Task: estimate the r2SCAN+rVV10 result for amorphous 42.9Al2O3-57.1BaO (mol%) (remark: a learned potential made the glass).
Answer: electronic dielectric constant 2.98 and ε_static 12.6

Task: estimate the r2SCAN result for amorphous W80N20 (remark: a learned potential made the glass; this method failed its lab check).
Answer: total thermal conductivity at 300 K 4.83 W m-1 K-1, electronic thermal conductivity at 300 K 4.25 W m-1 K-1 and κ_ph at 300 K 0.59 W m-1 K-1

Task: estimate the r2SCAN+rVV10 result for amorphous Ge32Te50Se13S5 (remark: a learned potential made the glass).
Answer: density 5.02 g/cm^3

Task: estimate the HSE06 result for ruthenium replacing indium in amorphous In40O60 (remark: this method missed its lab check; a learned potential made the glass).
Answer: standard deviation of the vertical +3 → +2 trap level above the valence band edge, taken over sites 0.25 eV, standard deviation of the vertical +1 → +2 trap level above the valence band edge, taken over sites 0.35 eV and standard deviation of the vertical 0 → +1 trap level above the valence band edge, taken over sites 0.28 eV

Q: What does r2SCAN+rVV10 give for amorphous Si68N12H20 (ρ = 2.341 g/cm³) (remark: a learned potential made the glass)?
A: The harmonic phonon specific heat at 100 K is 0.287 J/(g K), the harmonic phonon specific heat at 150 K is 0.455 J/(g K), the harmonic phonon specific heat at 200 K is 0.593 J/(g K), the harmonic phonon specific heat at 250 K is 0.699 J/(g K), the harmonic phonon specific heat at 300 K is 0.781 J/(g K) and the harmonic phonon specific heat at 400 K is 0.892 J/(g K).

Task: estimate the r2SCAN+rVV10 result for amorphous Si55B29H11C5 at 2.268 g/cm³ (remark: a learned potential made the glass; this method failed its lab check; its conductivities tend to be low).
Answer: Allen–Feldman thermal conductivity κ_AF at 300 K 0.700 W m-1 K-1 and thermal diffusivity (300 K) 0.367 mm²/s

Task: estimate the r2SCAN result for amorphous Al0.71Si0.29O1.238N0.272 (remark: a learned potential made the glass).
Answer: static k value 8.191

Q: What does r2SCAN give for amorphous W60B20N20 (remark: a learned potential made the glass; this method failed its lab check)?
A: The combined electronic and vibrational thermal conductivity at 600 K is 7.94 W m-1 K-1.

Q: What does r2SCAN+rVV10 give for amorphous Ge44Sb19Se37 (remark: a learned potential made the glass; this method failed its lab check; its conductivities tend to be low)?
A: The κ_AF at 100 K is 0.175 W m-1 K-1, the κ_AF at 150 K is 0.186 W m-1 K-1, the κ_AF at 200 K is 0.191 W m-1 K-1, the κ_AF at 250 K is 0.193 W m-1 K-1, the κ_AF at 400 K is 0.196 W m-1 K-1 and the κ_AF at 500 K is 0.197 W m-1 K-1.

Task: estimate the r2SCAN+rVV10 result for amorphous Si28Sr26Al23Zr23 oxide (remark: a learned potential made the glass).
Answer: average Al Born effective charge Z* 2.72 e, average O Born effective charge Z* -1.96 e, average Si Born effective charge Z* 3.14 e, average Sr Born effective charge Z* 2.50 e and average Zr Born effective charge Z* 4.51 e

Task: estimate the r2SCAN+rVV10 result for amorphous In56Sn26Si18 oxide (remark: a learned potential made the glass).
Answer: average In Born effective charge Z* 3.31 e, average O Born effective charge Z* -2.02 e, average Si Born effective charge Z* 3.36 e and average Sn Born effective charge Z* 3.96 e

Task: estimate the r2SCAN+rVV10 result for amorphous Ge14Te36S25Se25 (remark: a learned potential made the glass; this method failed its lab check; its conductivities tend to be low).
Answer: κ_AF at 100 K 0.121 W m-1 K-1, κ_AF at 150 K 0.127 W m-1 K-1, κ_AF at 200 K 0.129 W m-1 K-1, κ_AF at 250 K 0.131 W m-1 K-1, κ_AF at 400 K 0.132 W m-1 K-1 and κ_AF at 500 K 0.132 W m-1 K-1